Computed values

bismuth tantalate (#52) by r2SCAN => ω_LO,max 766 cm⁻¹
SrBiO3 (P21/c) by r2SCAN => ω_LO,max 540 cm⁻¹
ordered K0.75Na0.25Si (#14) by r2SCAN => ω_LO,max 497 cm⁻¹
La3AlTe6 (Cmc21) by r2SCAN and r2SCAN+rVV10 => ω_LO,max 326 cm⁻¹